hybrid DFT (HSE06) run on cubic IrRh3 (Pm-3m), -3% strain applied along the [001] axis finished: density of states within about 0.2 eV of the Fermi level = 0.879 states/eV per atom, mean Fermi velocity = 6.521 10⁵ m/s, energy relative to the unstrained cell = 15.46 meV/atom, uniaxial stress, positive in tension = -11.90 GPa
optB86b-vdW run on ZnSbAs (P3m1), on the lattice of HgSbAs finished: density of states within about 0.2 eV of the Fermi level = 0.379 states/eV per atom, mean Fermi velocity = 7.655 10⁵ m/s